diffusion of the interstitial O along the coincidence interface of Pnma NiSi(010) with two sheets of graphene, surface cell ratio 4:21, relative rotation 12.6°, residual graphene strain 2.4% / 1% / rev-vdW-DF2 (remark: the same calculation in r2SCAN missed its lab check; an idealized interface; some host atoms leave their sites in the lowest form) / minimum migration barrier over directions, relative to the bulk value 1.28 eV / migration barrier in the easiest direction minus the bulk's, plus the segregation energy -2.00 eV